When VSTe [R-3m] is calculated with HSE06+D3(BJ), the C13 is 12.59 GPa, the C33 is 57.55 GPa, the C44 is 22.11 GPa, the largest atomic spin magnetic moment is 1.709 μ_B and the Poisson's ratio (Voigt–Reuss–Hill average) is 0.314. When IrRh [P-6m2] is calculated with r2SCAN, the C13 is 224.5 GPa, the C33 is 552.6 GPa, the C44 is 89.28 GPa, the Poisson's ratio (Voigt–Reuss–Hill average) is 0.324, the longitudinal sound speed in the polycrystalline material is 5.382 km s⁻¹ and the transverse acoustic velocity v_T in polycrystalline form is 2.744 km s⁻¹. We ran PBEsol on NaGaS2 [P-3m1] and found that its C13 is 23.00 GPa, its C33 is 106.5 GPa, its C44 is 24.57 GPa, its Poisson's ratio (Voigt–Reuss–Hill average) is 0.275, its longitudinal sound speed in the polycrystalline material is 5.341 km s⁻¹ and its transverse acoustic velocity v_T in polycrystalline form is 2.973 km s⁻¹. We ran rev-vdW-DF2 on AlPSiSe [P3m1] and found that its C13 is 11.91 GPa, its C33 is 29.99 GPa, its C44 is 8.13 GPa and its Poisson's ratio (Voigt–Reuss–Hill average) is 0.246. We ran HSE06 on TiRuPdGa [I-4m2] and found that its C13 is 171.2 GPa, its C33 is 285.2 GPa, its C44 is 106.8 GPa, its Poisson's ratio (Voigt–Reuss–Hill average) is 0.308, its longitudinal sound speed in the polycrystalline material is 5.906 km s⁻¹ and its transverse acoustic velocity v_T in polycrystalline form is 3.113 km s⁻¹. We ran PBEsol on PtIr2 [P-3m1] and found that its C13 is 213.6 GPa, its C33 is 608.1 GPa, its C44 is 157.0 GPa, its Poisson's ratio (Voigt–Reuss–Hill average) is 0.290, its longitudinal sound speed in the polycrystalline material is 5.100 km s⁻¹ and its transverse acoustic velocity v_T in polycrystalline form is 2.772 km s⁻¹. We ran PBEsol on InAl4P5 [R3m] and found that its C13 is 45.35 GPa, its C33 is 157.8 GPa, its C44 is 37.03 GPa, its Poisson's ratio (Voigt–Reuss–Hill average) is 0.281, its Vickers hardness (empirical model) is 6.378 GPa and its longitudinal sound speed in the polycrystalline material is 6.874 km s⁻¹. When CdAlSbSe [R3m] is calculated with r2SCAN, the C13 is 31.93 GPa, the C33 is 100.9 GPa, the C44 is 20.28 GPa, the Poisson's ratio (Voigt–Reuss–Hill average) is 0.304, the longitudinal sound speed in the polycrystalline material is 4.176 km s⁻¹ and the transverse acoustic velocity v_T in polycrystalline form is 2.215 km s⁻¹. We ran PBEsol+D3(BJ) on In2Ga2S3Se [P3m1] and found that its C13 is 15.93 GPa, its C33 is 55.51 GPa, its C44 is 12.77 GPa and its Poisson's ratio (Voigt–Reuss–Hill average) is 0.267. When Be2PAt [I-42d] is calculated with PBEsol, the C13 is 42.21 GPa, the C33 is 98.76 GPa, the C44 is 46.35 GPa, the Poisson's ratio (Voigt–Reuss–Hill average) is 0.240, the longitudinal sound speed in the polycrystalline material is 4.407 km s⁻¹ and the transverse acoustic velocity v_T in polycrystalline form is 2.576 km s⁻¹. We ran PBEsol on TiCo4Ge3 [I4/mmm] and found that its C13 is 162.9 GPa, its C33 is 218.7 GPa, its C44 is 41.42 GPa, its largest atomic spin magnetic moment is 0.695 μ_B, its Poisson's ratio (Voigt–Reuss–Hill average) is 0.420 and its longitudinal sound speed in the polycrystalline material is 5.048 km s⁻¹. We ran PBEsol on Zr2RhAu [P4/mmm] and found that its C13 is 162.9 GPa, its C33 is 238.3 GPa, its C44 is 80.02 GPa, its ħω_p (directional average) is 6.123 eV, its in-plane Drude plasma frequency is 6.064 eV and its c-axis Drude plasma frequency is 6.239 eV.